Sr5Bi2OS (space group P4/mmm, tetragonal) by SevenNet-0 (machine-learned potential) → Voigt–Reuss–Hill shear modulus 10.82 GPa, Young's modulus (Voigt–Reuss–Hill average) 29.80 GPa, C11 78.19 GPa, C12 27.14 GPa, C13 22.70 GPa, C33 63.57 GPa
In3GaO (space group Pm-3m, cubic), same cell size and shape as Y3GaO by MACE-MPA-0 (machine-learned potential) → Voigt–Reuss–Hill shear modulus 8.67 GPa, Young's modulus (Voigt–Reuss–Hill average) 23.91 GPa, C11 59.77 GPa, C12 19.34 GPa, C44 4.51 GPa, ν_VRH 0.379
CsKWBr6 (space group F-43m, cubic) by PBEsol → Voigt–Reuss–Hill shear modulus 7.06 GPa, Young's modulus (Voigt–Reuss–Hill average) 18.14 GPa, C11 20.68 GPa, C12 10.78 GPa, C44 8.95 GPa, ν_VRH 0.285
niobium diarsenide (space group C2/m, monoclinic), initialized in the C2/m phase by PET-OMat-S (machine-learned potential) → Voigt–Reuss–Hill shear modulus 69.99 GPa, Young's modulus (Voigt–Reuss–Hill average) 173.3 GPa, ν_VRH 0.238, speed of sound (longitudinal, polycrystalline) 5.306 km s⁻¹, vt (polycrystal) 3.112 km s⁻¹, θD from elastic constants 387.7 K
Rb3OsS4 (space group I4/mmm) by MACE-MPA-0 (machine-learned potential) (remark: doubtful: it relaxed to a cell whose proportions differ from the given one's by over 8%) → Voigt–Reuss–Hill shear modulus 8.18 GPa, Young's modulus (Voigt–Reuss–Hill average) 21.19 GPa, C11 46.80 GPa, C12 26.47 GPa, C13 11.74 GPa, C33 11.75 GPa
HgCu4S5 (space group I-4, tetragonal) by SevenNet-0 (machine-learned potential) → Voigt–Reuss–Hill shear modulus 12.45 GPa, Young's modulus (Voigt–Reuss–Hill average) 35.44 GPa, C11 89.59 GPa, C12 68.06 GPa, C13 72.17 GPa, C33 85.40 GPa
NbCo3B2 (space group P6/mmm, hexagonal) by PET-OMat-S (machine-learned potential) → Voigt–Reuss–Hill shear modulus 147.3 GPa, Young's modulus (Voigt–Reuss–Hill average) 371.8 GPa, C11 426.4 GPa, C12 129.1 GPa, C13 206.2 GPa, C33 409.1 GPa
HgInAsSe (space group R3m, rhombohedral) by PBEsol → Voigt–Reuss–Hill shear modulus 20.16 GPa, Young's modulus (Voigt–Reuss–Hill average) 53.67 GPa, C11 83.29 GPa, C12 37.19 GPa, C13 35.15 GPa, C33 95.20 GPa
InGa3P2Sb2 (space group Cmm2, orthorhombic) by MACE-MPA-0 (machine-learned potential) → Voigt–Reuss–Hill shear modulus 27.26 GPa, Young's modulus (Voigt–Reuss–Hill average) 70.50 GPa, ν_VRH 0.293, empirical-model Hv 4.117 GPa, speed of sound (longitudinal, polycrystalline) 4.349 km s⁻¹, vt (polycrystal) 2.353 km s⁻¹
CrTiSiC3 (space group P3m1) by PET-OMat-S (machine-learned potential) → Voigt–Reuss–Hill shear modulus 62.17 GPa, Young's modulus (Voigt–Reuss–Hill average) 165.9 GPa, C11 302.9 GPa, C12 114.9 GPa, C13 99.35 GPa, C33 275.2 GPa
InAl3SbAs3 (space group P3m1, trigonal) by PET-MAD-S 1.6 (machine-learned potential) → Voigt–Reuss–Hill shear modulus 32.05 GPa, Young's modulus (Voigt–Reuss–Hill average) 81.76 GPa, C11 105.9 GPa, C12 42.23 GPa, C13 30.13 GPa, C33 130.0 GPa
VTa3B4 (space group Pmm2, orthorhombic) by MACE-MPA-0 (machine-learned potential) → Voigt–Reuss–Hill shear modulus 208.1 GPa, Young's modulus (Voigt–Reuss–Hill average) 512.9 GPa, ν_VRH 0.232, speed of sound (longitudinal, polycrystalline) 6.997 km s⁻¹, vt (polycrystal) 4.132 km s⁻¹, θD from elastic constants 615.7 K
Nb6CrOsRu4 (space group Immm) by PET-OMat-S (machine-learned potential) → Voigt–Reuss–Hill shear modulus 51.97 GPa, Young's modulus (Voigt–Reuss–Hill average) 144.7 GPa, ν_VRH 0.392, speed of sound (longitudinal, polycrystalline) 5.296 km s⁻¹, vt (polycrystal) 2.231 km s⁻¹, θD from elastic constants 298.3 K
HfV2C2 (space group C2, monoclinic) by PET-OMAD-S (machine-learned potential) → Voigt–Reuss–Hill shear modulus 121.5 GPa, Young's modulus (Voigt–Reuss–Hill average) 301.2 GPa, highest Gamma-point phonon wavenumber of the calculated cell 769.4 cm-1, ΔE relative to the Immm configuration 124.0 meV per atom, ν_VRH 0.239, speed of sound (longitudinal, polycrystalline) 6.406 km s⁻¹
HfPt6Al (space group Amm2, orthorhombic) by MACE-MPA-0 (machine-learned potential) → Voigt–Reuss–Hill shear modulus 87.59 GPa, Young's modulus (Voigt–Reuss–Hill average) 234.3 GPa, ν_VRH 0.338, speed of sound (longitudinal, polycrystalline) 4.435 km s⁻¹, vt (polycrystal) 2.196 km s⁻¹, θD from elastic constants 292.9 K
HfZr3O8 (space group P1, triclinic) by MACE-MPA-0 (machine-learned potential) → Voigt–Reuss–Hill shear modulus 94.55 GPa, Young's modulus (Voigt–Reuss–Hill average) 245.1 GPa, ν_VRH 0.296, speed of sound (longitudinal, polycrystalline) 6.891 km s⁻¹, vt (polycrystal) 3.710 km s⁻¹, θD from elastic constants 543.4 K
FeCo2Ni (space group I-4m2, tetragonal) by SevenNet-0 (machine-learned potential) → Voigt–Reuss–Hill shear modulus 45.78 GPa, Young's modulus (Voigt–Reuss–Hill average) 124.8 GPa, C11 184.9 GPa, C12 134.2 GPa, C13 134.6 GPa, C33 188.8 GPa
CdMgSeTe (space group Pmn21), on the lattice of HgMgSeTe by PET-OMat-S (machine-learned potential) → Voigt–Reuss–Hill shear modulus 14.60 GPa, Young's modulus (Voigt–Reuss–Hill average) 38.74 GPa, ν_VRH 0.327, speed of sound (longitudinal, polycrystalline) 3.554 km s⁻¹, vt (polycrystal) 1.803 km s⁻¹, θD from elastic constants 190.0 K
Fe3RuNi8 (space group C2/m, monoclinic) by MACE-MPA-0 (machine-learned potential) → Voigt–Reuss–Hill shear modulus 101.9 GPa, Young's modulus (Voigt–Reuss–Hill average) 263.1 GPa, ν_VRH 0.290, speed of sound (longitudinal, polycrystalline) 6.230 km s⁻¹, vt (polycrystal) 3.386 km s⁻¹, θD from elastic constants 498.4 K
Sr2AuO2I (space group R-3m, rhombohedral) by r2SCAN → Voigt–Reuss–Hill shear modulus 18.15 GPa, Young's modulus (Voigt–Reuss–Hill average) 48.46 GPa, C11 81.51 GPa, C12 40.71 GPa, C13 28.67 GPa
Sn4STe3 (space group R3m, rhombohedral) by MACE-MPA-0 (machine-learned potential) → Voigt–Reuss–Hill shear modulus 14.18 GPa, Young's modulus (Voigt–Reuss–Hill average) 36.38 GPa, C11 49.61 GPa, C12 15.62 GPa, C13 22.47 GPa, C33 32.95 GPa
potassium tetrachloroplumbate(II) (space group C2/m, monoclinic) by PET-OMat-S (machine-learned potential) → Voigt–Reuss–Hill shear modulus 7.66 GPa, Young's modulus (Voigt–Reuss–Hill average) 19.65 GPa, ν_VRH 0.282, speed of sound (longitudinal, polycrystalline) 2.866 km s⁻¹, vt (polycrystal) 1.579 km s⁻¹, θD from elastic constants 163.4 K
MgHg3STe3 (space group Pmm2) by PBEsol (remark: doubtful: differences from other cells or methods may come from unequal k-meshes, smearings or other settings) → Voigt–Reuss–Hill shear modulus 14.09 GPa, Young's modulus (Voigt–Reuss–Hill average) 38.11 GPa
Ti8MoWIr6 (space group I4/mmm, tetragonal) by MACE-MPA-0 (machine-learned potential) → Voigt–Reuss–Hill shear modulus 39.96 GPa, Young's modulus (Voigt–Reuss–Hill average) 112.3 GPa, C11 274.5 GPa, C12 133.3 GPa, C13 165.5 GPa, C33 319.6 GPa
hcp Pt (space group P63/mmc) by EAM (force field) → Voigt–Reuss–Hill shear modulus 31.48 GPa, Young's modulus (Voigt–Reuss–Hill average) 90.96 GPa, E − E_fcc 3.00 meV per atom, ν_VRH 0.445; vs experimental value: Pt (Fm-3m): shear modulus 62 GPa, Young's modulus 168 GPa (293 K); Pt (phase not stated): Poisson's ratio 0.39 (293 K, isotropic solid)
Cu2CdSiSe2Te2 (space group Fmm2, orthorhombic) by PET-OMAD-S (machine-learned potential) → Voigt–Reuss–Hill shear modulus 21.38 GPa, Young's modulus (Voigt–Reuss–Hill average) 57.25 GPa, ν_VRH 0.339, speed of sound (longitudinal, polycrystalline) 3.908 km s⁻¹, vt (polycrystal) 1.929 km s⁻¹, θD from elastic constants 221.7 K
Pb2Bi2S7 (space group Imma) by MACE-MPA-0 (machine-learned potential) → Voigt–Reuss–Hill shear modulus 13.94 GPa, Young's modulus (Voigt–Reuss–Hill average) 38.46 GPa, ν_VRH 0.379, speed of sound (longitudinal, polycrystalline) 3.483 km s⁻¹, vt (polycrystal) 1.536 km s⁻¹, θD from elastic constants 172.1 K
CuInSbS4 (space group Imma, orthorhombic) by SevenNet-0 (machine-learned potential) → Voigt–Reuss–Hill shear modulus 18.04 GPa, Young's modulus (Voigt–Reuss–Hill average) 49.39 GPa, ν_VRH 0.369, speed of sound (longitudinal, polycrystalline) 4.339 km s⁻¹, vt (polycrystal) 1.975 km s⁻¹, θD from elastic constants 236.7 K
CaPbTeO6 (space group P312, trigonal) by MACE-MPA-0 (machine-learned potential) → Voigt–Reuss–Hill shear modulus 41.29 GPa, Young's modulus (Voigt–Reuss–Hill average) 106.8 GPa, C11 201.1 GPa, C12 106.9 GPa, C13 40.90 GPa, C33 90.20 GPa
CrCo3 (space group I4/mmm, tetragonal) by MEAM (force field) → Voigt–Reuss–Hill shear modulus 63.60 GPa, Young's modulus (Voigt–Reuss–Hill average) 172.0 GPa, C11 263.5 GPa, C12 156.1 GPa, C13 162.1 GPa, C33 257.3 GPa
Sr2PbS3 (space group Immm) by MACE-MPA-0 (machine-learned potential) → Voigt–Reuss–Hill shear modulus 28.85 GPa, Young's modulus (Voigt–Reuss–Hill average) 72.20 GPa, highest Gamma-point phonon wavenumber of the calculated cell 221.5 cm-1, ν_VRH 0.251, speed of sound (longitudinal, polycrystalline) 4.252 km s⁻¹, vt (polycrystal) 2.451 km s⁻¹
WAg12 (space group Im-3, cubic) by SevenNet-l3i5 (machine-learned potential) → Voigt–Reuss–Hill shear modulus 7.42 GPa, Young's modulus (Voigt–Reuss–Hill average) 21.58 GPa, C11 121.9 GPa, C12 56.44 GPa, C44 0.78 GPa, ν_VRH 0.454